Computed values

We ran HSE06+D3(BJ) on Cu2CdTiS4 (I-42m) and found that its computed band gap is 1.78 eV.